{"compound": "LuxY1−xVO3 (x = 0.625)", "space_group": "Pnma, No. 62", "system": "chemically disordered alloy", "method": "HSE", "theoretical E_gap [eV]": 2.45}
{"compound": "Hf8C5N3", "space_group": "R-3m, No. 166", "system": "(0001) slab, top layer a half layer of Hf, then 4 C", "method": "r²SCAN", "vacuum work function [eV]": 3.34}
{"compound": "Sr2Zr7O16", "space_group": "R-3", "system": "La on Sr's site, in the growth that favours it most", "method": "r²SCAN with HSE06 band edges", "formation energy (charge +1, Fermi level at VBM) [eV]": -4.53}
{"compound": "ordered Hg0.25Zn0.75Te", "space_group": "Pmn21, No. 31", "system": "(010) slab, top layer Zn2Te2, then Te", "method": "r²SCAN+rVV10", "vertical relaxation of surface zinc (negative towards the centre of the slab) [Å]": -0.65, "vertical relaxation of surface tellurium (negative towards the centre of the slab) [Å]": 0.21}
{"compound": "h-BN", "space_group": "P63/mmc", "system": "Be on B's site next to a vacancy of B", "method": "r²SCAN", "remark": "Be_B–v_B(-3) may not be converged; Be_B–v_B can rearrange into a lower defect", "transition level ε(2-/3-) measured from the VBM [eV]": 3.84}
{"compound": "Mn13Si3", "space_group": "P4mm, No. 99", "system": "(001) slab, top layer Mn, then 2 Si, Mn, 4 Mn and Mn2Si", "method": "r²SCAN", "vacuum work function [eV]": 3.99}
{"compound": "Mg2GaSbN4", "space_group": "Pmn21", "system": "C on N's site, site 4b at 0.25 0.18 0.61, in equilibrium with the phases into which the crystal would decompose", "method": "r²SCAN with HSE06 band edges", "defect formation energy at mid-gap [eV]": 4.85}
{"compound": "Al4CdAs4Se", "space_group": "R3m, No. 160", "system": "Se-site vacancy, at the defect's most favorable μ limit", "method": "r²SCAN with HSE06 band edges", "remark": "further charges may be stable", "defect formation energy at mid-gap [eV]": 1.05}
{"compound": "Zr2N2Se", "space_group": "P63/mmc, No. 194", "system": "N-site vacancy", "method": "DD-RSH-CAM", "remark": "further charges may be stable", "transition level ε(3+/2+) measured from the VBM [eV]": 0.23, "transition level ε(3+/2+) measured down from the CBM [eV]": 0.97, "transition level ε(2+/+) measured from the VBM [eV]": 0.50, "transition level ε(2+/+) measured down from the CBM [eV]": 0.71, "transition level ε(+/0) measured from the VBM [eV]": 1.19, "transition level ε(+/0) measured down from the CBM [eV]": 0.01}
{"compound": "Bi2CaO4", "space_group": "C2/m, No. 12", "system": "N at the O position, atomic position 4i: 0.18, 0, 0.32", "method": "r²SCAN with HSE06 band edges", "unpaired electron count at charge +3": 2, "unpaired electron count at charge +1": 0.00, "unpaired electron count at charge 0": 1, "unpaired electron count at charge -1": 0.00}
{"compound": "ZnBaF4", "space_group": "Cmc21, No. 36", "system": "interstitial H atom, at the defect's most favorable μ limit", "method": "r²SCAN with HSE06 band edges", "defect formation energy at mid-gap [eV]": 0.73}
{"compound": "double perovskite ReMnSr2O6", "method": "r²SCAN", "net magnetization [Bohr magnetons per atom]": 0.36, "experiment": "saturation moment per atom 0.28 μB (double perovskite, 4.2 K, at 5 T)"}